Relaxed structures from a DFT study of the step HfCl4 → HfCl3* + Cl* on bare Cu2O(111)

They can include metastable forms, forms that only their symmetry keeps from distorting, and reference structures, such as a clean host or a free molecule. Many lattices were held, and may come from another functional. Learned potentials proposed many of the starting structures, and made any amorphous part.

A slab (4 Cl, 64 Cu, 1 Hf and 32 O atoms), relaxed in r2SCAN+rVV10 with the first 48 atoms held:
101
Lattice="11.9648 0 0 -5.9824 10.3618 0 0 0 22" pbc="T T F"
O 3.5 1.739 4.75
O 9.482 1.739 4.75
O 0.509 6.92 4.75
O 6.491 6.92 4.75
Cu 3.378 0.077 5.437
Cu 9.361 0.077 5.437
Cu -1.04 2.603 5.377
Cu 4.942 2.603 5.377
Cu 0.387 5.258 5.437
Cu 6.369 5.258 5.437
Cu -4.031 7.784 5.377
Cu 1.951 7.784 5.377
Cu 2.124 2.662 5.466
Cu 8.107 2.662 5.466
Cu -0.867 7.843 5.466
Cu 5.116 7.843 5.466
O 0.505 3.472 5.861
O 6.487 3.472 5.861
O -2.486 8.653 5.861
O 3.496 8.653 5.861
Cu -2.011 4.684 5.974
Cu 3.971 4.684 5.974
Cu -5.002 9.865 5.974
Cu 0.98 9.865 5.974
O -0.15 0.395 7.222
O 5.833 0.395 7.222
O -3.141 5.576 7.222
O 2.841 5.576 7.222
Cu 0.05 3.676 7.664
Cu 6.032 3.676 7.664
Cu -2.941 8.857 7.664
Cu 3.041 8.857 7.664
Cu 4.325 1.218 7.908
Cu 10.307 1.218 7.908
Cu 1.334 6.399 7.908
Cu 7.316 6.399 7.908
Cu 1.334 1.229 7.961
Cu 7.316 1.229 7.961
Cu 2.772 3.872 8.002
Cu 8.754 3.872 8.002
Cu -1.658 6.41 7.961
Cu 4.325 6.41 7.961
Cu -0.219 9.053 8.002
Cu 5.763 9.053 8.002
O 2.842 2.11 8.586
O 8.824 2.11 8.586
O -0.149 7.291 8.586
O 5.833 7.291 8.586
O -0.277 3.852 9.476
O 5.73 3.899 9.478
O -3.23 8.96 9.494
O 2.768 8.971 9.491
Cu -1.745 9.896 10.116
Cu 1.286 9.924 10.079
Cu -0.226 2.132 10.157
Cu 5.78 2.202 10.223
Cu 1.246 4.616 10.226
Cu -1.77 4.685 10.202
Cu 4.262 4.755 10.202
Cu 7.195 4.757 10.196
Cu 2.814 7.252 10.182
Cu -4.727 9.779 10.216
Cu 4.273 9.835 10.152
Cu -3.332 7.27 10.253
Cu 8.703 1.94 10.409
Cu 2.897 2.087 10.418
Cu -0.181 7.088 10.41
Cu 5.669 7.641 10.472
O 5.747 0.44 10.717
O -0.219 0.391 10.756
O 2.728 5.53 10.88
O 8.7 5.534 10.911
Cu 5.694 5.769 11.94
O 8.564 1.759 12.237
O 3.02 2.046 12.253
O -0.196 6.88 12.255
Cu 0.018 9.735 12.261
Cu 7.149 8.16 12.368
Cu 2.995 0.212 12.468
Cu 1.335 2.762 12.501
Cu 7.201 2.94 12.549
Cu 4.501 3.106 12.53
Cu -1.663 7.939 12.535
Cu 2.632 10.292 12.497
Cu 11.717 0.088 12.578
Cu 10.165 2.634 12.551
Cu -0.286 5.078 12.568
Cu 1.377 7.76 12.57
Cu 8.98 5.118 12.718
Cu 3.126 5.477 12.689
Cu 4.672 7.994 12.786
O 2.93 8.562 12.898
O -3.152 8.839 12.883
O -0.252 3.369 13.081
O 5.923 4.064 13.268
O 6.124 7.013 13.603
Cl 5.544 10.109 14.613
Hf 6.109 5.439 14.701
Cl 8.599 5.128 14.841
Cl 3.527 5.4 14.79
Cl 6.008 5.473 17.048

A slab (4 Cl, 64 Cu, 1 Hf and 32 O atoms), relaxed in rev-vdW-DF2 with the first 48 atoms held:
101
Lattice="11.9648 0 0 -5.9824 10.3618 0 0 0 22" pbc="T T F"
O 3.5 1.739 4.75
O 9.482 1.739 4.75
O 0.509 6.92 4.75
O 6.491 6.92 4.75
Cu 3.378 0.077 5.437
Cu 9.361 0.077 5.437
Cu -1.04 2.603 5.377
Cu 4.942 2.603 5.377
Cu 0.387 5.258 5.437
Cu 6.369 5.258 5.437
Cu -4.031 7.784 5.377
Cu 1.951 7.784 5.377
Cu 2.124 2.662 5.466
Cu 8.107 2.662 5.466
Cu -0.867 7.843 5.466
Cu 5.116 7.843 5.466
O 0.505 3.472 5.861
O 6.487 3.472 5.861
O -2.486 8.653 5.861
O 3.496 8.653 5.861
Cu -2.011 4.684 5.974
Cu 3.971 4.684 5.974
Cu -5.002 9.865 5.974
Cu 0.98 9.865 5.974
O -0.15 0.395 7.222
O 5.833 0.395 7.222
O -3.141 5.576 7.222
O 2.841 5.576 7.222
Cu 0.05 3.676 7.664
Cu 6.032 3.676 7.664
Cu -2.941 8.857 7.664
Cu 3.041 8.857 7.664
Cu 4.325 1.218 7.908
Cu 10.307 1.218 7.908
Cu 1.334 6.399 7.908
Cu 7.316 6.399 7.908
Cu 1.334 1.229 7.961
Cu 7.316 1.229 7.961
Cu 2.772 3.872 8.002
Cu 8.754 3.872 8.002
Cu -1.658 6.41 7.961
Cu 4.325 6.41 7.961
Cu -0.219 9.053 8.002
Cu 5.763 9.053 8.002
O 2.842 2.11 8.586
O 8.824 2.11 8.586
O -0.149 7.291 8.586
O 5.833 7.291 8.586
O -0.244 3.827 9.502
O 5.746 3.916 9.499
O -3.241 8.963 9.513
O 2.789 8.971 9.517
Cu 1.298 9.907 10.138
Cu -0.221 2.113 10.232
Cu 5.775 2.215 10.25
Cu 4.294 9.813 10.235
Cu -1.749 9.893 10.151
Cu 1.266 4.618 10.278
Cu -1.739 4.655 10.256
Cu 4.277 4.764 10.262
Cu 7.214 4.759 10.27
Cu -3.318 7.268 10.297
Cu 2.847 7.26 10.255
Cu -4.737 9.789 10.263
Cu 8.724 2.013 10.429
Cu 2.878 2.103 10.435
Cu -0.171 7.118 10.426
Cu 5.735 7.584 10.509
O 5.752 0.446 10.75
O -0.219 0.383 10.894
O 2.741 5.536 10.974
O 8.744 5.529 10.984
Cu 5.709 5.75 12.06
O 8.579 1.895 12.271
O 2.995 2.068 12.283
O -0.188 6.966 12.282
Cu -0.045 9.888 12.406
Cu 7.128 8.111 12.541
Cu 8.604 0.073 12.608
Cu 2.992 0.238 12.568
Cu 1.331 2.813 12.634
Cu -1.68 7.989 12.612
Cu 11.734 0.144 12.744
Cu 10.191 2.737 12.657
Cu 7.176 3.003 12.694
Cu 4.467 3.11 12.678
Cu -0.259 5.173 12.678
Cu 1.36 7.882 12.662
Cu 8.852 5.3 12.843
Cu 3.055 5.489 12.814
Cu 4.587 8.034 12.769
O -3.19 8.863 12.986
O 2.893 8.709 13.055
O -0.235 3.472 13.243
O 5.866 4.063 13.47
O 5.972 7.066 13.728
Cl 5.683 10.264 14.806
Cl 3.404 5.44 14.94
Hf 5.978 5.499 14.859
Cl 8.503 5.303 14.973
Cl 5.919 5.542 17.213

A slab (4 Cl, 64 Cu, 1 Hf and 32 O atoms), relaxed in PBEsol with the first 48 atoms held:
101
Lattice="11.9648 0 0 -5.9824 10.3618 0 0 0 22" pbc="T T F"
O 3.5 1.739 4.75
O 9.482 1.739 4.75
O 0.509 6.92 4.75
O 6.491 6.92 4.75
Cu 3.378 0.077 5.437
Cu 9.361 0.077 5.437
Cu -1.04 2.603 5.377
Cu 4.942 2.603 5.377
Cu 0.387 5.258 5.437
Cu 6.369 5.258 5.437
Cu -4.031 7.784 5.377
Cu 1.951 7.784 5.377
Cu 2.124 2.662 5.466
Cu 8.107 2.662 5.466
Cu -0.867 7.843 5.466
Cu 5.116 7.843 5.466
O 0.505 3.472 5.861
O 6.487 3.472 5.861
O -2.486 8.653 5.861
O 3.496 8.653 5.861
Cu -2.011 4.684 5.974
Cu 3.971 4.684 5.974
Cu -5.002 9.865 5.974
Cu 0.98 9.865 5.974
O -0.15 0.395 7.222
O 5.833 0.395 7.222
O -3.141 5.576 7.222
O 2.841 5.576 7.222
Cu 0.05 3.676 7.664
Cu 6.032 3.676 7.664
Cu -2.941 8.857 7.664
Cu 3.041 8.857 7.664
Cu 4.325 1.218 7.908
Cu 10.307 1.218 7.908
Cu 1.334 6.399 7.908
Cu 7.316 6.399 7.908
Cu 1.334 1.229 7.961
Cu 7.316 1.229 7.961
Cu 2.772 3.872 8.002
Cu 8.754 3.872 8.002
Cu -1.658 6.41 7.961
Cu 4.325 6.41 7.961
Cu -0.219 9.053 8.002
Cu 5.763 9.053 8.002
O 2.842 2.11 8.586
O 8.824 2.11 8.586
O -0.149 7.291 8.586
O 5.833 7.291 8.586
O -0.274 3.85 9.47
O 5.719 3.92 9.466
O -3.233 8.963 9.487
O 2.776 8.962 9.487
Cu 1.301 9.934 10.048
Cu -0.226 2.129 10.139
Cu 4.275 9.827 10.148
Cu -1.748 9.9 10.098
Cu 5.768 2.226 10.206
Cu 1.245 4.612 10.222
Cu -1.764 4.678 10.195
Cu 4.248 4.761 10.201
Cu 7.196 4.753 10.186
Cu 2.834 7.249 10.178
Cu -3.341 7.271 10.234
Cu -4.731 9.779 10.206
Cu 8.68 1.937 10.403
Cu 2.896 2.101 10.416
Cu -0.193 7.112 10.413
Cu 5.682 7.638 10.457
O -0.222 0.394 10.737
O 5.75 0.457 10.662
O 2.713 5.537 10.88
O 8.706 5.535 10.881
Cu 5.698 5.778 11.942
O 8.532 1.766 12.23
Cu -0.013 9.692 12.153
O 2.988 2.062 12.253
O -0.227 6.895 12.259
Cu 2.955 0.226 12.402
Cu 1.296 2.775 12.43
Cu 7.173 2.979 12.447
Cu 4.47 3.147 12.439
Cu 7.124 8.15 12.389
Cu 2.608 10.296 12.448
Cu 10.136 2.645 12.491
Cu -0.328 5.088 12.506
Cu 1.359 7.76 12.546
Cu -1.71 7.945 12.478
Cu 11.67 0.078 12.551
Cu 8.906 5.129 12.69
Cu 3.149 5.509 12.677
Cu 4.628 8.014 12.714
O -3.185 8.861 12.835
O 2.889 8.579 12.906
O -0.285 3.381 13.017
O 5.893 4.063 13.223
O 6.066 7.048 13.605
Cl 5.48 10.127 14.577
Hf 6.067 5.439 14.66
Cl 8.554 5.122 14.799
Cl 3.509 5.39 14.773
Cl 5.995 5.434 17.004
